DFT results

## AgScTe₂ in P4̄m2, No. 115
BEEF-vdW results
remark: doubtful: it relaxed to a cell whose proportions differ from the given one's by over 8%
volume: 35 Å³ per atom

## HfCs₂Br₅I in I4mm, No. 107, uniaxially strained by -1% along [110]
DFT (r2SCAN) results
volume: 38 Å³ per atom